[GGA-PBEsol] triclinic SnSi2Ge3 (P1), Sn_i⁰, 24-atom simulation cell, with respect to the elemental phases (remark: doubtful): formation energy E_f = 2.17 eV